DFT results

At the r²SCAN level, Na as an interstitial at the interface of Si0.5Ge0.5 on Si(001) (1.69×10¹⁴ per cm²) (remark: the alloy is an ordered stand-in) shows an interstitial site energy in the bulk-like region of Si, referenced to the main interfacial site of 0.22 eV, a relative energy of the interface interstitial (main interface site as zero) of 0.00 eV and an energy of an interstitial in Si$_{0.5}$Ge$_{0.5}$ away from the interface, relative to the main interface site of -0.02 eV.

At the r²SCAN level, Ge replacing Si at the interface between Si(111) and SiO$_2$, abrupt interface structure (1.95·10¹⁴ at./cm²) (remark: energies inside the oxide are probably several eV too high; an idealized interface; this method failed its lab check) shows an energy on the substitutional site in the interior of Si relative to the main interface site of 0.09 eV, an energy at the substitutional site in the sixth Si atomic layer relative to the main interface site of 0.07 eV, an energy change on moving the impurity from the main interface site to a substitutional site in the third atomic layer of Si of 0.04 eV, an energy change on moving the impurity from the main interface site to a substitutional site in the second atomic layer of Si of 0.00 eV, a relative energy when substituting for Si in the first Si atomic layer (main interface site = 0) of 0.80 eV and a ΔE (substituting for Si in bulk SiO$_2$, relative to the main interface site) of 3.95 eV.